| formula | symmetry | case | functional | remark | result |
|---|---|---|---|---|---|
| InGaSb2 | No. 156 | - | PBE | doubtful | G_VRH 22.56 GPa; polycrystalline Young's modulus (Hill) 56.89 GPa; elastic tensor component C11 71.51 GPa; elastic tensor component C12 26.03 GPa; elastic tensor component C13 18.76 GPa; elastic tensor component C33 86.69 GPa |
| LaPt2GeSn | No. 25 | - | PBEsol | - | E_form -0.93 eV/atom |
| SrTi2SnO6 | No. 123 | at 1.5 GPa | PBEsol | - | theoretical bandgap 1.48 eV |
| NiAu2InSn | No. 156 | at 4.5 GPa | PBE | - | (V − V0)/V0 -4.973 % |